## V_O in TiN(001)/m-ZrO2(010)/TiN(001) with 5.5 additional O/nm², in monoclinic ZrO2, 7.1 Å from the outermost electrode layer at interface 2, site with 4 Zr nearest neighbours, areal density 9.2×10¹³ cm⁻²
HSE06 results
remark: one site in one model; another charge is nearly as low
charge state at the electrode's Fermi level: 1 e
number of Bader electrons that the electrode gains from the defect: 0.39
shortest distance across the vacancy, Zr-Zr: 3.61 Å

## La on Hf's site in a stack of amorphous HfO2 between TiN(001) electrodes with 5.2 more O per nm², in the a-HfO2 dielectric, 5.8 Å from the terminating plane of the electrode at interface 1, first shell of 7 O, density per area 8.6×10¹³ cm⁻²
r²SCAN results
remark: one site in one model
charge state at the electrode's Fermi level: -1 e
number of Bader electrons that the electrode gains from the defect: -0.32
Bader charge of the La atom: 2.13 e
length of the La atom's shortest bond, to O: 2.26 Å